Simulation summary

With DFT (r2SCAN), we obtain for Hf₂ZrIr₉ (space group No. 123) a C11 of 445 GPa, a C12 of 223 GPa, a C13 of 224 GPa, a C33 of 443 GPa, a C44 of 220 GPa and a C66 of 220 GPa.
Calculations on YIn₃S₆ (space group No. 11) with DFT (r2SCAN) yield a C46 of 1.7 GPa.
With DFT (r2SCAN), we obtain for WCoNi4 (space group C2/m) a C46 of -53.2 GPa.
With DFT (r2SCAN), we obtain for Ca₂GaIrO₆ (space group No. 14) a C11 of 265 GPa, a C12 of 139 GPa, a C13 of 125 GPa, a C22 of 278 GPa, a C23 of 131 GPa and a C33 of 298 GPa.